According to DFT-PBEsol, Al3ZnY4 in P4/mmm has a density of states within about 0.4 eV of the Fermi level of 0.516 states/eV per atom, a shear modulus (Hill average) of 34.97 GPa, a Young's modulus (Hill average) of 89.64 GPa, an elastic constant C11 of 92.94 GPa, an elastic constant C12 of 50.36 GPa and an elastic constant C13 of 62.59 GPa.

At the DFT (r2SCAN) level, the point defect Ti_V (site 1 of 3) in Cr4V3 in R3m (1 out of 12) shows a density of states within about 0.4 eV of the Fermi level of 0.891 states/eV per atom.